Computed values

La-Tl-Bi compound La₅Tl₂Bi₂ [#64]; r2SCAN; bulk modulus B: 47 GPa
BiIn2Te3 [P-3m1]; r²SCAN+rVV10; bulk modulus B: 43 GPa
Ta-Be-Ga compound TaBeGa [#74]; r2SCAN; bulk modulus B: 182 GPa
TiPdAu2 [Pmmn]; r2SCAN; bulk modulus B: 173 GPa
Cu7Be [Fm-3m]; r2SCAN; bulk modulus B: 162 GPa
gadolinium scandium aluminum oxide (Gd₃Sc₂Al₃O₁₂) [#1]; r2SCAN; bulk modulus B: 199 GPa; vs expt.: Gd3Sc2Al3O12 (garnet, Ia-3d): bulk modulus 191.6 GPa
Ag₇InP₈O₂₈ [#5]; r2SCAN; bulk modulus B: 94 GPa
magnesium orthogermanate (Mg₂GeO₄) [#227]; r²SCAN+rVV10; bulk modulus B: 181 GPa; vs expt.: bulk modulus 179 GPa (spinel, single crystal, 298 K, adiabatic)
lithium yttrium copper antimonide (LiYCu₂Sb₂) [#164]; r²SCAN+rVV10; bulk modulus B: 77 GPa
vanadium molybdenum oxide (VMo₂O₆) [#31]; r²SCAN+U; bulk modulus B: 241 GPa
Zr3GaN [Cmcm]; r2SCAN; bulk modulus B: 153 GPa
Sr-La-Ru compound SrLa₃Ru [#65]; r2SCAN; bulk modulus B: 28 GPa